Within DFT-r2SCAN, Ag6InGa8 [R-3] is found to have a nearest neighbours (Ga–Ga) of 2.65 Å, a nearest neighbours (Ag–Ga) of 2.69 Å and a nearest neighbours (Ag–In) of 2.93 Å. Cu3MoO5(SO4) [Pnma] was studied in DFT-r2SCAN, where its nearest neighbours (S–O) equals 1.47 Å, its nearest neighbours (Mo–O) equals 1.74 Å and its nearest neighbours (Cu–O) equals 1.90 Å. Ta6CoRh5 [Immm] was studied in DFT-r2SCAN, where its nearest neighbours (Ta–Co) equals 2.73 Å and its nearest neighbours (Ta–Rh) equals 2.73 Å. Nb2Fe21B6 [Fm-3m] was studied in DFT-r2SCAN, where its nearest neighbours (Fe–B) equals 2.11 Å, its nearest neighbours (Fe–Fe) equals 2.37 Å and its nearest neighbours (Nb–Fe) equals 2.50 Å. Within DFT-r2SCAN, Sm3Os [Pnma] is found to have a nearest neighbours (Sm–Os) of 2.78 Å. La8Co3Ir2 [C2/m] was studied in DFT-r2SCAN, where its nearest neighbours (La–Co) equals 2.65 Å and its nearest neighbours (La–Ir) equals 2.86 Å. Within r2SCAN+rVV10, Br2CeI4Tl2 [C2/m] is found to have a nearest neighbours (Ce–Br) of 2.76 Å, a nearest neighbours (Ce–I) of 3.01 Å and a nearest neighbours (Tl–Br) of 3.36 Å. Rh9TiV2 [P4/mmm] was studied in DFT-r2SCAN, where its nearest neighbours (V–Rh) equals 2.63 Å, its nearest neighbours (Rh–Rh) equals 2.65 Å and its nearest neighbours (Ti–Rh) equals 2.68 Å. Within DFT-r2SCAN, FeIr [Pm-3m] is found to have a nearest neighbours (Fe–Ir) of 2.59 Å. Within DFT-r2SCAN, B2Co5Mg2Mn [Pbam] is found to have a nearest neighbours (Co–B) of 2.02 Å, a nearest neighbours (Mg–B) of 2.48 Å and a nearest neighbours (Mn–Co) of 2.48 Å. Within r2SCAN+U, AgFeGe2O6 [C2/c] is found to have a nearest neighbours (Ge–O) of 1.73 Å, a nearest neighbours (Fe–O) of 1.94 Å and a nearest neighbours (Ag–O) of 2.45 Å. AlAu3Ca2Ga4 [P-4m2] was studied in DFT-r2SCAN, where its nearest neighbours (Au–Ga) equals 2.52 Å, its nearest neighbours (Ga–Al) equals 2.62 Å and its nearest neighbours (Ca–Ga) equals 3.21 Å.